At the ωB97M-V/SMD//B3LYP-D4 level, the fifth transition state in the aqueous cleavage of the Si-O bond of Si(NH2)2(OH)-OSiH3 (a cluster model of silicon oxynitride) by H3PO4 (3 further explicit waters, etchant at 1 mol/L, associative path; at this point: Si-O breaks) shows a Si(central)–O(leaving) Wiberg index of 0.09, an IAO partial charge of the central Si of 1.82 e and an intrinsic atomic orbital (IAO) charge of the departing oxygen of -0.90 e. At the harmonic transition-state theory on RPBE//rev-vdW-DF2 level, BH₂Cl* → BHCl* + H* on Ni(111) shows a log10 k_fwd (s⁻¹) at 200 °C of 13.0, a log10 k_fwd (s⁻¹) at 300 °C of 13.1, a log10 k_fwd (s⁻¹) at 400 °C of 13.1, a log₁₀(k_−1/s⁻¹), reverse step, per site with θ = 1 for each reacting adsorbate, T = 300 °C of 8.8 and a log10 of the fraction of gas-phase collisions with the surface that lead to reaction at 300 °C of 0.0. At the ωB97M-V//ωB97X-D3(BJ) level, the gas-phase dissociation InH3(NCMe)⁺ (in loosely held pieces) → InH3 + MeCN⁺ (NCMe: acetonitrile) (remark: not checked against measurements) shows a D(0 K) of 3.94 eV. According to PBEsol (partly with r2SCAN force constants) + T-matrix and Boltzmann transport, a Mg-on-B substitution in cubic boron arsenide (1E20 defects/cc, defect charge -1, free-carrier scattering off) (remark: the same calculation in r2SCAN missed its lab check on dopants that give free carriers) has an average phonon-defect scattering rate at 1.5 THz due to the mass difference only of 0.0083 ns⁻¹, an average phonon-defect scattering rate at 2 THz due to the mass difference only of 0.028 ns⁻¹, an average phonon-defect scattering rate at 3 THz due to the mass difference only of 0.18 ns⁻¹, an average phonon-defect scattering rate at 4 THz due to the mass difference only of 1.1 ns⁻¹, an average phonon-defect scattering rate at 6 THz due to the mass difference only of 1.6 ns⁻¹ and an average phonon-defect scattering rate at 8 THz due to the mass difference only of 0.36 ns⁻¹. According to RPBE//rev-vdW-DF2, SiCl₃F(ads) → SiCl₃(ads) + F(ads) on Si-terminated tetragonal WSi₂(112) (remark: a lower path, on which other bonds change too, may exist; only an estimate, as no saddle converged) has an ETS relative to the gas-phase reactant of 1.36 eV. At the r2SCAN+SOC + Boltzmann transport with a constant mean free path level, Al₃Pd₅ in Pbam (relaxed using the r2SCAN functional, c the shortest axis and b the longest) (remark: the same calculation in r2SCAN missed its lab check) shows a 295 K Hall concentration (unsigned, from the mean Hall coefficient) of 1.51 ×10²² cm⁻³ and a Hall mobility μH at 295 K per nanometer of mean free path of 2.33 cm²/(V s). According to HSE, wurtzite AlN with 4.17% Gd on the cation sublattice (zero stress, one Al₄₆Gd₂N₄₈ special quasirandom structure (SQS)) (remark: this method missed its lab check; 4f levels left out) has a calculated Eg (counting any defect levels) of 5.3 eV. According to GGA-PBEsol, zinc blende GaN with Ca on 8.33% of the cation sites and Ta on 4.17% of the cation sites (stress-free, one quasi-random Ga42Ca4Ta2N48 cell) (remark: not checked against measurements) has a relative energy with respect to the wurtzite phase of 61.2 meV per formula unit. According to LAK on r2SCAN geometries, an O atom (bonded to 1 In and 2 Ga; 3.26 Å from the defect) at an O vacancy (charge +2; the missing O was bonded to 3 In and 1 Ga; nearest metals In at 2.0 Å, In at 2.2 Å, Ga at 2.8 Å, In at 2.8 Å and In at 3.5 Å) in non-crystalline InGaZnO₄ formed by cooling at 270 kelvin per picosecond (remark: such values missed their lab check; a learned potential made the glass; the structure isn't a minimum in HSE06; includes a lasting rearrangement of the glass) has a ¹⁷O quadrupolar coupling constant C_Q of 5.22 MHz. At the RPBE ΔSCF on r2SCAN+rVV10 geometries level, a surface Ti atom (bonded to 5 N, and to F of the adsorbate; 0.1 Å above the adsorbate-free surface's top heavy atom) beside adsorbed atomic F on clean TiN(100) (coverage = 0.86/nm2) (remark: its lab check passed, but had no case like this; its calibration, in a metal, may not carry over) shows an EB(Ti 2p3/2) (EF = 0, calibrated to one experimental line) of 455.55 eV. According to scalar-relativistic ωB97M-V, the He + Ba system (two neutral atoms in free space) (state: lowest found, energy reference: free atoms) (remark: not checked against measurements) has a potential energy of interaction with the atoms 0.8 Å apart of 70.16 eV, a potential energy of interaction with the atoms 0.9 Å apart of 47.03 eV, a potential energy of interaction with the atoms 1 Å apart of 32.58 eV, a potential energy of interaction with the atoms 1.1 Å apart of 23.16 eV, a potential energy of interaction with the atoms 1.2 Å apart of 16.70 eV and a potential energy of interaction with the atoms 1.3 Å apart of 12.11 eV. According to ωB97M-V//ωB97X-D3(BJ), the gas-phase dissociative ionization e⁻ + TaEtCl4 → TaCl4 + C2H5⁺ + 2 e⁻ (remark: not checked against measurements) has a thermochemical threshold Eth(0 K) of 10.15 eV. According to HSE06 on r2SCAN geometries, an O atom (bonded to 3 In and 1 Zn; 3.32 Å from the defect) at interstitial H (charge -1; as a hydroxyl; nearest metals Zn at 2.5 Å, Zn at 2.6 Å, In at 2.6 Å, In at 2.6 Å and In at 2.8 Å) in amorphous ternary oxide containing indium and zinc in a mole ratio of 2 to 1 (remark: such values missed their lab check; a learned potential made the glass; it may ionize in a larger cell; metals trap two of the electrons, and in HSE06 such forms are almost never as stable as charge +1; includes a lasting rearrangement of the glass) has a ¹⁷O quadrupolar coupling constant C_Q of 1.76 MHz. At the harmonic transition-state theory on r2SCAN+rVV10//rev-vdW-DF2 level, the reaction Mo(PhEt)2* → Mo(PhEt)* + PhEt* on Mo(110) precovered with 4.6 H per nm² (1.75 nm² cell, PhEt: ethylbenzene) (remark: the same calculation in rev-vdW-DF2 missed its lab check on clean surfaces' barriers; the path may rise further; any barrier to entering the layer is left out; only an estimate, as no saddle converged; may be too fast, as any rise to the separated fragments isn't counted) shows a log10 of the reactive sticking coefficient at 300 °C, neglecting site blocking by the layer of 0.0. At the PBEsol on r2SCAN+rVV10 geometries level, a freestanding (111)-oriented film of cubic ZrO₂ (P-43m, 5 cation layers thick) (at -6% biaxial strain, bare, held to its symmetry) (remark: not checked against measurements; includes the effect of the field from its faces' net charge; keeps its phase only while its symmetry is held) shows a (E_slab − N·E_bulk)/(2A), with E_bulk at the same strain as the slab of 0.665 J m⁻² and an energy difference ΔE relative to the undeformed monoclinic (P21/c) bulk crystal of 416.1 meV per cation. According to r²SCAN, C on Si's site next to Hf on Si's site in α-quartz SiO2 in P3221 (charge +1, C1 symmetry, atom: the defect's C, with 3 O as neighbours) has an ωE (stiffest axis, all other atoms clamped) of 1355 cm^-1, a single-atom vibrational frequency along the axis of intermediate stiffness with all other atoms frozen of 1262 cm^-1 and a lowest principal Einstein frequency of the atom with the rest of the lattice held fixed of 723 cm^-1.